formula & space group & case & functional & average displacement of first-nearest-neighbor atoms away from the defect site [Å] & greatest distance moved by any host atom [Å] \\
\hline
VZn2Ga & No. 123 & neutral Zn-on-Ga antisite (Zn_Ga), 32-atom cell & r2SCAN meta-GGA & -0.012 & 0.034 \\
NiAgIn4 & No. 123 & neutral Ni-on-In antisite (Ni_In), 24-atom cell & r2SCAN meta-GGA & -0.137 & 0.306 \\
Co2AuAgSn4 & No. 10 & neutral Ag vacancy defect (Vac_Ag), 32-atom cell & r2SCAN meta-GGA & -0.052 & 0.098 \\
TeOSe & No. 11 & neutral O vacancy defect (Vac_O), 24-atom cell & r2SCAN+D3(BJ) & -0.148 & 0.217 \\
MoFeNi14 & No. 123 & neutral Ni vacancy defect (Vac_Ni) (site 1 of 5), 32-atom cell & GGA-PBEsol & -0.022 & 0.038 \\
ordered In0.25Ga0.75P0.75Sb0.25 & No. 25 & neutral Sb-on-In antisite (Sb_In), 32-atom cell & r2SCAN meta-GGA & 0.084 & 0.288 \\
Ag5Cu4 & No. 107 & neutral Ag vacancy defect (Vac_Ag) (site 1 of 5), 36-atom cell & r2SCAN meta-GGA & -0.024 & 0.082 \\
Ga3Al4N7 & C2/m & neutral Al vacancy (site 2 of 2), 42-atom cell & r2SCAN meta-GGA & 0.156 & 0.184 \\
In3Al3P5Sb & No. 8 & neutral Al vacancy defect (Vac_Al) (next to 3 P and 1 Sb), 36-atom cell & r2SCAN meta-GGA & -0.503 & 2.191 \\
Ag3GeS4 & Pmn21 & neutral S vacancy (site 2 of 3), 32-atom cell & r2SCAN meta-GGA & 0.596 & 0.767 \\
ordered Sn0.2Ge0.4Si0.4 & No. 44 & neutral Sn vacancy defect (Vac_Sn) (site 1 of 2), 30-atom cell & r2SCAN meta-GGA & -0.387 & 0.455 \\
Ba2ScBiO6 & No. 225 & neutral O vacancy defect (Vac_O), 30-atom cell & HSE06 hybrid DFT & 0.057 & 0.346 \\